LDA run on Ta3N5 (space group #44), -3% equibiaxial strain in (001) finished: electron effective mass m* = 1.00 m₀
PW91 run on PtSe2, 2D sheet finished: electron effective mass m* = 0.28 m₀
PBE run on ordered Ge2.5Si0.5N4 (space group #82) finished: electron effective mass m* = 0.24 m₀
PBE run on YIn2BN4 (space group #139) (remark: doubtful: the gap is so narrow that the bands may be inverted) finished: electron effective mass m* = 0.06 m₀
PBE run on Zn3STe2 (space group #21), -1.2% equibiaxial strain in (001) finished: electron effective mass m* = 0.10 m₀
PBEsol run on MgAg2SiS4 (space group Aem2) finished: electron effective mass m* = 0.21 m₀
PBEsol run on Sc2In2Al3N7 (space group #8) (remark: doubtful) finished: electron effective mass m* = 0.63 m₀
vdW-DF2 run on ordered In0.5Sc0.5N (space group #156) finished: electron effective mass m* = 0.55 m₀
PBE+SOC run on In2GaP3 (space group #44), uniaxial [100] strain of -0.75% finished: electron effective mass m* = 0.09 m₀
LDA run on ordered Ge0.5Si2.5N4 (space group #6), -2.25% (100) biaxial strain, out-of-plane dimension fixed finished: electron effective mass m* = 0.83 m₀
PBEsol run on ordered SnGe0.5Si1.5N4 (space group #6), -3% equibiaxial strain in (001) finished: electron effective mass m* = 0.34 m₀
PBEsol run on ordered In0.375Al0.625Sb (space group #156) (remark: doubtful: the gap is so narrow that the bands may be inverted) finished: electron effective mass m* = 0.15 m₀
PBE+D3(BJ) run on CdSb2 (space group Pna21) finished: electron effective mass m* = 0.11 m₀
BLYP run on Pd3Nb2S8 (space group Pbam), on the lattice of Pd3Nb2Se8 (remark: doubtful: a control may not isolate what it is meant to, or may not be quite as described) finished: electron effective mass m* = 0.82 m₀
PBE run on CdInAlO4 (space group #74) finished: electron effective mass m* = 0.22 m₀
LDA run on ordered Zr0.5Ti0.5O2 (space group #65), +1% equibiaxial strain in (001) (remark: doubtful) finished: electron effective mass m* = 0.86 m₀